First-principles data

| Crystal | System | Functional | Remark | ¹⁷⁷Hf isotropic hyperfine parameter a_iso [MHz] | Dipolar ¹⁷⁷Hf hyperfine coupling constant T (A∥ = a_iso + 2T) [MHz] |
|---|---|---|---|---|---|
| baddeleyite-type HfO₂ | interstitial O, charge +1, spin 1/2, about C1 symmetry, nucleus: Hf with 7 O at 2.05 to 2.26 Å, 3.22 Å from the atom with the most spin | HSE06 | the isotropic part lacks core polarization | -5.72 | 0.38 |